Within hybrid DFT (HSE06), Li₂O (lithium oxide) (P4₂/mnm) (-1.5% axial strain in the [100] direction) is found to have a calculated minimum direct band gap of 5.208 eV.